| crystal | system | functional | remark | result |
|---|---|---|---|---|
| F⁻ attack on an In(OH)₂(H₂O)-NHIn(OH)₂(H₂O) cluster representing InN with In–N bond rupture in aqueous medium | 3 additional explicit water molecules, 1 M etchant, pathway in which the metal first binds the incoming group | PBE0-D3(BJ)/SMD//B3LYP-D4 | this method missed its lab check; the change with temperature is unreliable; the metal has fewer neighbors than in many solids, so may react far more easily than its film; the metal may hold too few waters; ωB97M-V's barriers on metals are below measured ones; forms with a further bridge, which can be much lower, were left out | per-bond log10 TST rate (rate in s⁻¹) for 1 M etchant at T = 80 °C 2.9 |
| aqueous cleavage of the Si-O bond of Si(CH(CH3)2)(OH)2-OSiH3 (a cluster model of a low-k film or a silane's monolayer) by water | +3 explicit H2O, pure H2O, associative | LC-ωPBE-D3(BJ)/SMD//B3LYP-D4 | this method missed its lab check; the change with temperature is unreliable | log10 k (Eyring, per bond, k in s⁻¹, 80 °C, pure water) -5.5; log10 k (Eyring, per bond, k in s⁻¹, 160 °C, pure water) -4.0 |
| the aqueous cleavage of the Si-Si bond of SiF-Si across the dimer of a nine-atom cage cut from Si(100) and capped with H (a cluster model of silicon) by water | 3 further explicit waters, in pure water, direct path with no adduct | LC-ωPBE-D3(BJ)/SMD//B3LYP-D4 | this method missed its lab check; the change with temperature is unreliable; a lower path may exist | log10 k (Eyring, per bond, k in s⁻¹, 80 °C, pure water) -3.4; log10 k (Eyring, per bond, k in s⁻¹, 160 °C, pure water) -2.0 |
| cleavage of the Si–O bond by aqueous H₂PO₄⁻ in the Si(OSiH₃)₂F-OSiH₃ cluster model of SiO₂ | 3 additional explicit water molecules, 1 M etchant, associative mechanism | LC-ωPBE-D3(BJ)/SMD//B3LYP-D4 | this method missed its lab check; the change with temperature is unreliable | per-bond log10 TST rate (rate in s⁻¹) for 1 M etchant at T = 80 °C 5.9; per-bond log10 TST rate (rate in s⁻¹) for 1 M etchant at T = 160 °C 5.3 |
| NH₃-facilitated water attack on cluster-modeled SiO₂ (Si(OSiH₃)₂(OH)-OSiH₃) with Si-O bond rupture in an aqueous medium | 3 additional explicit water molecules, 1 M etchant, associative mechanism | LC-ωPBE-D3(BJ)/SMD//B3LYP-D4 | this method missed its lab check; the change with temperature is unreliable | per-bond log10 TST rate (rate in s⁻¹) for 1 M etchant at T = 80 °C 2.3 |
| the aqueous cleavage of the Si-O bond of Si(OH)3-OSiF3 (a cluster model of SiO2) by F⁻ | 3 further explicit waters, etchant at 1 mol/L, associative path | LC-ωPBE-D3(BJ)/SMD//B3LYP-D4 | this method missed its lab check; the change with temperature is unreliable | per-bond log10 TST rate (rate in s⁻¹) for 1 M etchant at T = 80 °C 5.9 |
| H₃O⁺-mediated Si–O bond hydrolysis in Si(CH₃)₂F–OSiH₃ (low-k SiCOH cluster model) in aqueous solution | 3 additional explicit water molecules, 1 M etchant, associative mechanism | PBE0-D3(BJ)/SMD//B3LYP-D4 | this method missed its lab check; the change with temperature is unreliable; probably too high, as the hydronium must stay beside the bond | per-bond log10 TST rate (rate in s⁻¹) for 1 M etchant at T = 80 °C -3.4; per-bond log10 TST rate (rate in s⁻¹) for 1 M etchant at T = 160 °C -2.2 |
| reaction of NH₃ with Al(OH)₂(H₂O)–NHAl(OH)₂(H₂O) (model compound for AlN) that cleaves the Al–N linkage in aqueous solution | 3 additional explicit water molecules, 1 M etchant, pathway in which the metal first binds the incoming group | LC-ωPBE-D3(BJ)/SMD//B3LYP-D4 | this method missed its lab check; the change with temperature is unreliable; the metal has fewer neighbors than in many solids, so may react far more easily than its film; the metal may hold too few waters; ωB97M-V's barriers on metals are below measured ones; forms with a further bridge, which can be much lower, were left out | per-bond log10 TST rate (rate in s⁻¹) for 1 M etchant at T = 80 °C 2.4 |
| the aqueous oxidation of the Ge-Ge bond of Ge(GeH3)(OH)2-GeH3 (a cluster model of germanium) by Cl2 | 3 further explicit waters, etchant at 1 mol/L, one-step oxidation | r²SCAN-D4/SMD//B3LYP-D4 | this method missed its lab check; the change with temperature is unreliable; ωB97M-V's barriers for Ge and SiGe are far above those from measured etch rates | per-bond log10 TST rate (rate in s⁻¹) for 1 M etchant at T = 80 °C 4.4 |
| low-k OSG Si-O scission by OH⁻(aq) with N(CH₃)₄⁺(aq) (cluster model Si(CH₃)₃-OSiH₃) | associative route in 1 M pre-associated etchant with 3 extra explicit solvent waters | r²SCAN-D4/SMD//B3LYP-D4 | this method missed its lab check; the change with temperature is unreliable | log10 of the reaction rate per bond in 1/s from the Eyring equation at 80 °C with the preassociated etchant complex at 1 M 0.7 |
| the aqueous cleavage of the Si-O bond of Si(OH)2F-OSiH3 (a cluster model of SiO2) by NH3 | 3 further explicit waters, etchant at 1 mol/L, associative path | LC-ωPBE-D3(BJ)/SMD//B3LYP-D4 | this method missed its lab check; the change with temperature is unreliable | per-bond log10 TST rate (rate in s⁻¹) for 1 M etchant at T = 80 °C -2.3 |
| rupture of the Si–N linkage upon NH₂O⁻ attack on Si(NHSiH₃)₂F–NHSiH₃ (a molecular model of silicon nitride) in aqueous media | 3 additional explicit water molecules, 1 M etchant, associative mechanism | PBE0-D3(BJ)/SMD//B3LYP-D4 | this method missed its lab check; the change with temperature is unreliable; ωB97M-V's Si-N barriers are far below those from measured etch rates | per-bond log10 TST rate (rate in s⁻¹) for 1 M etchant at T = 80 °C 4.5 |
| the aqueous cleavage of the Si-Si bond of Si(OH)3-SiH3 (a cluster model of silicon) by OH⁻ with N(CH3)4⁺ | 3 further explicit waters, etchant at 1 mol/L, its parts already together, associative path | ωB97M-V/C-PCM//B3LYP-D4 | this method missed its lab check; the change with temperature is unreliable | log10 of the reaction rate per bond in 1/s from the Eyring equation at 80 °C with the preassociated etchant complex at 1 M 4.7 |
| reaction of HF with GeH(OH)₂–SiH₃ (model compound for SiGe) that cleaves the Ge–Si linkage in aqueous solution | 3 additional explicit water molecules, 1 M etchant, associative mechanism | ωB97M-V/C-PCM//B3LYP-D4 | this method missed its lab check; the change with temperature is unreliable; ωB97M-V's barriers for Ge and SiGe are far above those from measured etch rates | per-bond log10 TST rate (rate in s⁻¹) for 1 M etchant at T = 80 °C -13.3 |
| cleavage of the Si–O bond by aqueous HF₂⁻ in the SiF₃-OSi(OH)F₂ cluster model of SiO₂ | 3 additional explicit water molecules, 1 M etchant, associative mechanism | r²SCAN-D4/SMD//B3LYP-D4 | this method missed its lab check; the change with temperature is unreliable | per-bond log10 TST rate (rate in s⁻¹) for 1 M etchant at T = 80 °C 9.9 |
| aqueous reaction in which H₂O₂ combined with NH₃ oxidizes the silicon–silicon bond of SiH₂(SiH₃)-SiH₃ (a molecular model of silicon) | 3 additional explicit water molecules, 1 M preassociated etchant, stepwise oxidation | DLPNO-CCSD(T)/CBS//B3LYP-D4 plus ωB97M-V/SMD solvation | this method missed its lab check; the change with temperature is unreliable | log10 of the reaction rate per bond in 1/s from the Eyring equation at 80 °C with the preassociated etchant complex at 1 M -1.2 |